Calculations on BuNH2 adsorbed on hydroxylated anatase TiO2(001), with 4.7 terminal OH per nm² (molecularly adsorbed at 0.78 per nm²) with rev-vdW-DF2//r2SCAN+rVV10 (remark: not checked against measurements; the real surface's reconstruction is left out; at best metastable, as a reacted form is lower in r2SCAN+rVV10) yield an adsorption energy (negative if bound) of -1.07 eV.

Calculations on the reaction Si-O + NH3 → Si-NH2 + H-O of one molecule with one Si-O bond in porous carbon-doped oxide (SiCOH) with a methyl-to-silicon ratio of 2:3 (Si$_{27}$C$_{18}$O$_{45}$H$_{54}$ supercell) (attack on Si bonded to 3 O and 1 C, cleaving one 1.64 Å bond to O that bridges 2 Si at 128°, site chosen for low TS energy) with PBE0-D3(BJ) on r2SCAN+rVV10 geometries (remark: barely checked against measurements; the glass is a bond-switching model; probably about 0.2 eV too low, to judge by coupled cluster on molecules) yield an E$_{TS}$ (vs. free gas + empty glass) of 0.99 eV and an E$_{act}$ with respect to the molecule's most favorable state next to the bond of 1.07 eV.

Calculations on orthorhombic IrF$_6$ with optB88-vdW//rev-vdW-DF2 (remark: not checked against measurements; open d shells are described poorly without a U) yield a Gibbs free energy of formation at 200 °C from solid Ir and F$_2$ gas at 1 bar (harmonic approximation) of -1.259 eV per atom, a Gibbs free energy of formation at 300 °C from solid Ir and F$_2$ gas at 1 bar (harmonic approximation) of -1.196 eV per atom and a Gibbs free energy of formation at 400 °C from solid Ir and F$_2$ gas at 1 bar (harmonic approximation) of -1.134 eV per atom.

Calculations on the reaction MoO2(acac)2* → MoO(acac)2* + O* on Mo(110) precovered with 9.1 H per nm² (1.75 nm² cell, acac: acetylacetonate) with harmonic transition-state theory on r2SCAN+rVV10//rev-vdW-DF2 (remark: the same calculation in rev-vdW-DF2 missed its lab check on clean surfaces' barriers; the barrier may be too high, as the path starts above the reactants' lowest state; only an estimate, as no saddle converged; may be too fast, as any rise to the separated fragments isn't counted) yield a decadic logarithm of the forward rate coefficient in s⁻¹ at 200 °C of 5.6, a decadic logarithm of the forward rate coefficient in s⁻¹ at 300 °C of 6.9, a decadic logarithm of the forward rate coefficient in s⁻¹ at 400 °C of 7.7 and a log10 γ (reaction probability per gas-phase collision with the surface, no blocking by the layer, 300 °C) of 0.0.

With optB88-vdW//r2SCAN+rVV10, we obtain for the reaction Ru(dmbd)(CO)3 → Ru(dmbd)(CO)3* (between the inhibitors; Ru(dmbd)(CO)3 = tricarbonyl(2,3-dimethylbutadiene)ruthenium) at a full inhibitor layer of butanal (bound by butanal → C4H7O* + ½ H2; 3.8 per nm²), less one molecule per cell, on Ru (0001), bare (supercell area of 1.57 nm²) (remark: not checked against measurements; the inhibitors move aside, over an unknown barrier) a reaction energy before product desorption, relative to the separated reactants of -2.44 eV.

With r2SCAN+rVV10, we obtain for one Sb atom on free-standing monolayer 1H-WSe2 with one W vacancy (where it lands from below) an atoms-in-molecules (AIM) charge on Sb of 0.85 e, a Hirshfeld spin population of Sb, N↑ − N↓ of 0.07 μ_B, a net spin magnetization of 3 μ_B and a nearest-neighbour Sb–Se distance of 2.54 Å.

With DFT (r2SCAN), we obtain for Si self-diffusion along the Σ5 (210)[001] symmetric tilt grain boundary in diamond-cubic Si (charge state 0) (remark: not checked against measurements; a lower path may exist) an E$_m$ of the Si vacancy along [001] of 1.81 eV, an E$_m$ of the Si vacancy along [1$\bar{2}$0] of 2.01 eV, a Si self-interstitial E$_m$ ∥ [001] of 0.71 eV and a Si self-interstitial E$_m$ ∥ [1$\bar{2}$0] of 0.78 eV.

Calculations on Al(CH3)3 adsorbed on Rh(211) with r2SCAN+rVV10//rev-vdW-DF2 (remark: the same calculation in rev-vdW-DF2 missed its lab check on binding energies; some starts fell apart, so it may be short-lived; the slab's lower magnetic state isn't used) yield a harmonic-oscillator adsorption free energy at 10 Pa, 200 °C of -1.43 eV, a harmonic-oscillator adsorption free energy at 10 Pa, 300 °C of -1.13 eV and a harmonic-oscillator adsorption free energy at 10 Pa, 400 °C of -0.84 eV.